HSE06 predicts that barium silver gallium germanide (BaAgGaGe2) (I-4m2) has a N(E) within ~0.2 eV of E_F of 0.206 states/eV per atom.
r2SCAN gives the (110) face of Ti-Au-Al compound TiAu2Al (P4/mmm) (6.5 Å slab) (remark: doubtful) a N(E) within ~0.2 eV of E_F of 0.625 states/eV per atom and a spin polarisation near the Fermi level of 33.34 %.
LDA predicts that the (110) face of Ta-V-Ru compound TaV2Ru (F-43m) (8.6 Å slab) has a N(E) within ~0.2 eV of E_F of 1.113 states/eV per atom.
r2SCAN+rVV10 gives the Mg-Sc-Zn compound MgScZn3 (Cmcm) a N(E) within ~0.2 eV of E_F of 0.485 states/eV per atom.
PBEsol predicts that the (010) face of Ba-Ag-Zn compound BaAg5Zn2 (Immm) (3.8 Å slab) (remark: doubtful) has a N(E) within ~0.2 eV of E_F of 0.582 states/eV per atom.
HSE06 predicts that the Ca-Mg-La compound Ca3Mg4La (P4/mmm) has a N(E) within ~0.2 eV of E_F of 0.840 states/eV per atom.
HSE06 predicts that the Y-Pt-Sn compound YPt2Sn (P63/mmc) has a N(E) within ~0.2 eV of E_F of 0.360 states/eV per atom.
HSE06 predicts that the Nb-W-Mo compound NbW4Mo5 (P4/mmm) has a N(E) within ~0.2 eV of E_F of 0.475 states/eV per atom.
TM predicts that UPS (P4/nmm) has a N(E) within ~0.2 eV of E_F of 1.397 states/eV per atom, a spin polarisation near the Fermi level of 76.32 % and a maximum spin magnetic moment on a single atom of 2.032 μB. As measured, UPS (P4/nmm) has an ordered moment of 1.6 μB (ZrSiS type, for U).
PBEsol predicts that BrFr2N2 (010) (C2/m) (9.9 Å slab) has a N(E) within ~0.2 eV of E_F of 0.740 states/eV per atom.
HISS predicts that the (100) face of cerium rhodium germanide (CeRh2Ge2) (I4/mmm) (6.2 Å slab) has a N(E) within ~0.2 eV of E_F of 0.409 states/eV per atom, a spin polarisation near the Fermi level of -7.81 % and a maximum spin magnetic moment on a single atom of 1.058 μB.
HSE06 gives the Ca-Au-Ag-In compound Ca3Au2AgIn3 (P-62m) (remark: doubtful) a N(E) within ~0.2 eV of E_F of 0.429 states/eV per atom.